DFT results

ωB97M-V//r²SCAN+rVV10 run on GeH4/H:4H-SiC(0001), with each top-layer Si bonded to a single H, molecular adsorbate, areal density 1.02 nm⁻² (remark: not checked against measurements) finished: electronic adsorption energy ΔE_ads, exothermic negative = -0.18 eV
r²SCAN+rVV10//rev-vdW-DF2 run on MoO2Cl2 adsorbed on Mo(321) with an Al precoverage of 5.4 nm⁻², A = 1.11 nm² (remark: the same calculation in rev-vdW-DF2 missed its lab check on clean surfaces; it may split as it lands) finished: adsorbate binding energy (negative = attractive) = -5.64 eV
ωB97M-V//r²SCAN+rVV10 run on PH3/F-covered GaN(0001), 3 F per 4 top Ga, molecular adsorbate, areal density 0.95 nm⁻² (remark: not checked against measurements; the slab has an unscreened polarization field; a bond of the surface opens) finished: electronic adsorption energy ΔE_ads, exothermic negative = -1.71 eV
RPBE//rev-vdW-DF2 run on RuF5 adsorbed on Ru(0001) with an B precoverage of 23.6 nm⁻², A = 1.02 nm² (remark: the same calculation in rev-vdW-DF2 missed its lab check on clean surfaces; the surface itself rearranges; the layer rearranges into a higher form than its reference, and a lower one may exist; an adsorbed state may be short-lived; it may split as it lands; the layer has a lower arrangement that the search missed; the search may have missed a lower arrangement of the layer) finished: adsorbate binding energy (negative = attractive) = -3.81 eV, adsorption energy difference from the bare surface (positive if weaker) = -0.99 eV
optB88-vdW//rev-vdW-DF2 run on H2 adsorbed on a PtSi(011) slab (axes b < a < c), Si-terminated and precovered with 11.4 F per nm², A = 1.58 nm² (remark: the same calculation in rev-vdW-DF2 missed its lab check on clean surfaces; the surface itself rearranges; the layer rearranges into a lower form than its reference; an adsorbed state may be short-lived; the search may have missed a lower arrangement of the layer; may include a further rebuilding of the surface; the layer is metastable) finished: adsorbate binding energy (negative = attractive) = -0.09 eV, adsorption energy difference from the bare surface (positive if weaker) = -0.02 eV
RPBE//rev-vdW-DF2 run on cyclo-CH2CH2CH2CH2CH2CH2CHCH adsorbed on Rh(100) (remark: the same calculation in rev-vdW-DF2 missed its lab check) finished: adsorbate binding energy (negative = attractive) = -0.37 eV, E_f (vs. CH4(g), H2(g)) = 7.70 eV
r²SCAN+rVV10//rev-vdW-DF2 run on adsorbed MoF5 on tetragonal MoSi2(112) (Si termination, 14.5 F/nm² preadsorbed), A = 1.24 nm² (remark: the same calculation in rev-vdW-DF2 missed its lab check on clean surfaces; the surface itself rearranges; the layer rearranges into a lower form than its reference; an adsorbed state may be short-lived; it may split as it lands; the layer has a lower arrangement that the search missed; may include a further rebuilding of the surface) finished: adsorbate binding energy (negative = attractive) = -0.98 eV
rev-vdW-DF2 run on Al(C2H5)3_ad on the Al3Sc(111) facet terminated by both Al and Sc and already bearing N(CH3)2 at a surface density of 3.4 nm⁻², A = 1.16 nm² (remark: this method missed its lab check on clean surfaces) finished: adsorbate binding energy (negative = attractive) = -0.57 eV
optB88-vdW//rev-vdW-DF2 run on H2 adsorbed on Ir(211) precovered with 2.2 hfac per nm², 1.82 nm² cell, hfac: hexafluoroacetylacetonate (remark: the same calculation in rev-vdW-DF2 missed its lab check on clean surfaces; it may split as it lands) finished: adsorbate binding energy (negative = attractive) = -0.30 eV
RPBE-D3//r²SCAN+rVV10 run on hexafluoroacetylacetone (enol) adsorbed on hydroxylated monoclinic HfO2(-111), with 2.3 terminal OH, 2.3 bridging OH and 2.3 H2O per nm², molecular adsorbate, areal density 0.76 nm⁻² (remark: not checked against measurements; at best metastable, as a reacted form is lower in r2SCAN+rVV10; a bond of the surface opens) finished: electronic adsorption energy ΔE_ads, exothermic negative = -0.05 eV
r²SCAN+rVV10 run on N adatom on Br-terminated Si(100)(2×1), both atoms of each dimer bearing one Br, surface coverage 0.85 /nm² (remark: not checked against measurements; distant slab atoms move, so it may depend on the cell's size; a bond of the surface opens) finished: electronic adsorption energy ΔE_ads, exothermic negative = -4.60 eV, adsorption energy relative to ½ N2 = 0.19 eV
RPBE-D3//r²SCAN+rVV10 run on W(CO)6 adsorbed on bare rutile SnO2(110), coverage 0.78 per nm², intact (remark: not checked against measurements; depends on the slab's thickness) finished: electronic adsorption energy ΔE_ads, exothermic negative = -0.63 eV
rev-vdW-DF2//r²SCAN+rVV10 run on HfCp(NMe2)3 adsorbed on hydroxylated β-Ga2O3(010), with 5.8 terminal OH and 5.8 bridging OH per nm², molecular adsorbate, areal density 0.73 nm⁻² (remark: not checked against measurements; at best metastable, as a reacted form is lower in r2SCAN+rVV10) finished: electronic adsorption energy ΔE_ads, exothermic negative = -1.08 eV
r²SCAN+rVV10 run on XeF2 on the bare (110) surface of rutile TiO2, molecular adsorbate, areal density 0.87 nm⁻² (remark: not checked against measurements; depends on the slab's thickness; at best metastable, as a reacted form is lower in r2SCAN+rVV10) finished: electronic adsorption energy ΔE_ads, exothermic negative = -0.96 eV
optB88-vdW//rev-vdW-DF2 run on Si2H6 on Ru/Si-terminated CsCl-type RuSi(110) precovered with 7.2 Cl atoms per square nanometre, A = 0.97 nm² (remark: the same calculation in rev-vdW-DF2 missed its lab check on clean surfaces; the surface itself rearranges; the layer rearranges into a higher form than its reference, and a lower one may exist) finished: adsorbate binding energy (negative = attractive) = -1.69 eV
rev-vdW-DF2 run on Ni(EtCp)2 adsorbed on Al/Ni-terminated NiAl(110) precovered with 21.9 Ni per nm², 1.64 nm² cell (remark: this method missed its lab check on clean surfaces; the program warned about an electronic state) finished: adsorbate binding energy (negative = attractive) = -2.40 eV
optB88-vdW//rev-vdW-DF2 run on CHCCHCO adsorbed on the Al/Ru-terminated RuAl(110) surface (remark: the same calculation in rev-vdW-DF2 missed its lab check) finished: adsorbate binding energy (negative = attractive) = -4.10 eV, reaction energy to form it from the gases CH4, H2O and H2 = 4.33 eV
ωB97M-V//r²SCAN+rVV10 run on enolic hexafluoroacetylacetone on pristine In0.5Ga0.5As(110), molecular adsorbate, areal density 0.69 nm⁻² (remark: the same calculation in r2SCAN+rVV10 missed its lab check; the alloy is an ordered stand-in) finished: electronic adsorption energy ΔE_ads, exothermic negative = -1.21 eV
r²SCAN+rVV10 run on NH2 adsorbate on Ge(111) with a complete Ge–H termination layer, molecular adsorbate, areal density 0.80 nm⁻² (remark: not checked against measurements; at best metastable, as a reacted form is lower in r2SCAN+rVV10; a bond of the surface opens) finished: electronic adsorption energy ΔE_ads, exothermic negative = -0.80 eV
r²SCAN+rVV10//rev-vdW-DF2 run on SiH3CH3/RhSi(011) (MnP-type, b < a < c setting, Si-terminated) with 8.8 Cl/nm² preadsorbed, A = 1.58 nm² (remark: the same calculation in rev-vdW-DF2 missed its lab check on clean surfaces; a pose with a barely broken bond is lower; an adsorbed state may be short-lived) finished: adsorbate binding energy (negative = attractive) = -0.26 eV
rev-vdW-DF2 run on Al(Me-amd)(C2H5)2 adsorbed on Al/Cu-terminated θ-CuAl2(101), Me-amd: N,N'-dimethylacetamidinate (remark: this method missed its lab check) finished: adsorbate binding energy (negative = attractive) = -1.47 eV, ΔE_form (ref. Al(s), CH4(g), NH3(g), H2(g)) = 4.67 eV
RPBE//rev-vdW-DF2 run on HI* on Al3Ta(110) (Al-terminated) with 6.5 I per nm² pre-adsorbed, A = 1.4 nm² (remark: the same calculation in rev-vdW-DF2 missed its lab check on clean surfaces; the layer has a lower arrangement that the search missed) finished: adsorbate binding energy (negative = attractive) = 0.05 eV
r²SCAN+rVV10//rev-vdW-DF2 run on adsorbed SiH3CH3 on tetragonal WSi2(112) (Si termination, 8.0 Cl/nm² preadsorbed), A = 1.24 nm² (remark: the same calculation in rev-vdW-DF2 missed its lab check on clean surfaces; the surface itself rearranges; the layer rearranges into a lower form than its reference; may include a further rebuilding of the surface) finished: adsorbate binding energy (negative = attractive) = -0.27 eV, adsorption energy difference from the bare surface (positive if weaker) = 0.05 eV
HSE06-D3//r²SCAN+rVV10 run on acetylacetone (enol) adsorbed on α-cristobalite SiO2(101) with 4.9 OCH3 per nm², coverage 0.61 per nm², intact (remark: not checked against measurements; distant slab atoms move, so it may depend on the cell's size) finished: electronic adsorption energy ΔE_ads, exothermic negative = -0.47 eV